DFT results

According to PET-MAD-S 1.6 (machine-learned potential), rhombohedral CdZnO₂ (space group R3m) (+1.5% equibiaxial strain in (101̄0)) has a ΔE vs. the undeformed cell of 2.699 meV atom⁻¹ and a mean in-plane normal stress in the tension-positive convention of 2.081 GPa.

At the DFT-PBEsol level, ErNbMo4 (space group F-43m) (-1% uniaxial strain along [110]) shows a total magnetic moment per atom of 0.42 μB per atom.

According to rigid-ion Morse (force field), orthorhombic MgZnSiO₄ (space group I2₁2₁2₁) (+1% [010] uniaxial strain) has a ΔE vs. the undeformed cell of 0.185 meV atom⁻¹ and a tension-positive uniaxial stress of 0.513 GPa.

At the PET-OMat-S (machine-learned potential) level, orthorhombic lanthanum diantimonide (space group Cmce) shows a volume per atom of 30.9 Å3/atom.

According to PBE+D3(BJ), trigonal In₆Ga₂Se₅S₃ (space group P3m1) (-3% [11̄00] uniaxial strain) has a lattice parameter along the a axis of 3.830 Å, a lattice parameter c of 32.71 Å, a theoretical density of 5.171 g/cm^3, an average nearest-neighbor distance of 2.551 Å, a shortest Ga–neighbor distance in the first coordination shell of 2.490 Å and a longest Ga–X distance (X = first-shell neighbor) of 2.627 Å.

According to PBE0@PBE, 4H-silicon carbide (+1.6% [11̄00] uniaxial strain) has a calculated bandgap energy of 3.76 eV. Measurements on unstrained SiC (4H, P63mc) find a band gap of 3.23 eV (indirect).

At the vdW-DF-C09 level, trigonal SnSi₄C₅ (space group P3m1) (remark: doubtful: it includes the strain energy of another functional's geometry) shows a formation energy per atom of 0.07 eV atom⁻¹.

According to MACE-MPA-0+D3(BJ) (machine-learned potential), orthorhombic strontium stannate (space group Imma) (-0.75% equibiaxial strain in (001)) has a ΔE vs. the undeformed cell of 1.245 meV atom⁻¹ and a mean in-plane normal stress in the tension-positive convention of -2.002 GPa.

At the DFT (r2SCAN) level, L10 TiGa (space group P4/mmm) shows a lowest zone-center optical phonon frequency (negative if imaginary) of 202.1 1/cm.

At the r2SCAN+D4 level, orthorhombic CsNC (space group Amm2) shows a formation energy per atom of -0.43 eV atom⁻¹. In experiments on CsNC (Pm-3m), the formation enthalpy is -0.39 eV/atom (298 K).

According to PET-OMAD-S (machine-learned potential), cubic Al₂PAs (space group F4̄3m) has a formation energy per atom of -0.49 eV atom⁻¹.

At the PET-OMat-S (machine-learned potential) level, AlB5N3P3 (space group P3m1) (remark: doubtful: it includes the strain energy of another functional's geometry) shows a formation energy per atom of 0.14 eV atom⁻¹.